Calculated properties

With DFT-r2SCAN, we obtain for triclinic Pd-Ag-Au compound Pd$_{5}$Ag$_{2}$Au$_{2}$ (space group P-1) a minimum Pd–Pd interatomic distance of 2.78 Å, a NN Pd–Ag separation of 2.80 Å and a NN Pd–Au separation of 2.80 Å.
Calculations on LuNpO3 (space group Pnma) with r²SCAN+U yield a NN Lu–O separation of 2.20 Å and a NN Np–O separation of 2.31 Å.